[DFT-PBEsol] the (10-16)[1-210] symmetric tilt grain boundary in hcp Ti (remark: not checked against measurements): work of separation (W_sep) = 3.72 J m-2
[DFT-PBEsol] the Σ7 (0001) twist grain boundary in hcp Hf (remark: not checked against measurements): work of separation (W_sep) = 3.39 J m-2
[DFT-PBEsol] the Σ17 (530)[001] symmetric tilt grain boundary in diamond-cubic Ge (remark: not checked against measurements): work of separation (W_sep) = 1.70 J m-2